Calculated properties

MgTi3N4 (Cmmm) by r²SCAN → imaginary dielectric function ε2 (interband only) at 3 eV 6.3, imaginary dielectric function ε2 (interband only) at 5 eV 7.9
Ni5Pd12Pt (C2/m) by r²SCAN → E_f 0.01 eV atom⁻¹